r2SCAN meta-GGA gives YCu<sub>3</sub>Al<sub>2</sub> (#191) an unscreened Drude ħω_p of 5.46 eV, a lowest principal unscreened plasma frequency of 5.18 eV, a lowest plasmon energy ħω_pl of 14.54 eV, a plasmonic quality factor −ε<sub>1</sub>/ε<sub>2</sub> at 633 nm of 0.53, an opaque-surface solar absorptance α<sub>sol</sub> of 40 % and a visible light transmission (VLT) through a 10 nm film of 46 %.
r2SCAN meta-GGA predicts that NiTi<sub>6</sub>N<sub>4</sub> (#63) has a principal component of the electric field gradient at the nickel site of 5.04 ×10²¹ V/m², a Ni-site field-gradient asymmetry parameter of 0.93, an absolute value of the nuclear quadrupole coupling constant of nickel of 19.8 MHz and a maximum nickel nuclear quadrupole resonance (NQR) frequency of 11.2 MHz.
r2SCAN meta-GGA gives SrCaZn2In2 (P-3m1) a Fermi-level density of states of 0.29 per eV per atom.
r2SCAN meta-GGA predicts that Sc<sub>7</sub>NCl<sub>12</sub> (#148) has a Fermi-level density of states of 0.16 per eV per atom.